Computed values

## RbRhO2 [R-3m, #166]
r2SCAN results
remark: without LO-TO splitting
highest Γ-point phonon frequency: 497 cm-1

## ZnHg4SSe4 [Imm2, #44]
PET-MAD-S 1.6 (machine-learned potential) results
remark: without LO-TO splitting
highest Γ-point phonon frequency: 250 cm-1

## Li2NaTaS4 [P-42m, #111], +4.5% equibiaxial strain in (001), other strain components zero
PBEsol results
remark: without LO-TO splitting
highest Γ-point phonon frequency: 434 cm-1

## Mg2YSi2 [P4/mmm, #123], (001) biaxial strain, ε = -1.6%
HSE06 results
remark: without LO-TO splitting
highest Γ-point phonon frequency: 489 cm-1

## CdAlPSe [R3m, #160]
GAM results
remark: without LO-TO splitting
highest Γ-point phonon frequency: 370 cm-1

## Sr4Sb2O [I4mm, #107]
r2SCAN results
remark: without LO-TO splitting
highest Γ-point phonon frequency: 296 cm-1

## PbSn5Te6 [C2/m, #12]
LDA results
remark: without LO-TO splitting
highest Γ-point phonon frequency: 123 cm-1

## TiAgZn [P-6m2, #187]
SevenNet-0 (machine-learned potential) results
remark: without LO-TO splitting
highest Γ-point phonon frequency: 192 cm-1

## Sn2CdO2Cl2 [C2/m, #12]
r2SCAN+rVV10 results
remark: without LO-TO splitting
highest Γ-point phonon frequency: 464 cm-1

## yttrium(III) selenide (Y2Se3) [R-3c, #167]
SOGGA results
remark: without LO-TO splitting
highest Γ-point phonon frequency: 202 cm-1

## CsBeBrCl2 [Cc, #9], -1.2% strain applied along the [100] axis
r2SCAN results
remark: without LO-TO splitting
highest Γ-point phonon frequency: 605 cm-1

## ordered Hf0.5Ti0.5O2 [I-4m2, #119]
r2SCAN results
remark: without LO-TO splitting
highest Γ-point phonon frequency: 684 cm-1

## Y3Ni2Au [P4/mmm], on the lattice of Y3Ni2Cu
PET-OMat-S (machine-learned potential) results
remark: without LO-TO splitting
highest Γ-point phonon frequency: 185 cm-1

## Sn3Ge8Pb [P3m1, #156], (11-20) biaxial strain, ε = -0.75%
GFN1-xTB (tight binding) results
remark: without LO-TO splitting
highest Γ-point phonon frequency: 242 cm-1

## Cd3Zn2S4Se [R3m], -0.5% uniaxial strain along [11-20]
MACE-MPA-0 (machine-learned potential) results
remark: without LO-TO splitting
highest Γ-point phonon frequency: 306 cm-1

## tetrapalladium sulfide (Pd4S) [P-42_1c, #114], +2% [110] uniaxial strain, lateral dimensions fixed
r2SCAN results
remark: without LO-TO splitting
highest Γ-point phonon frequency: 315 cm-1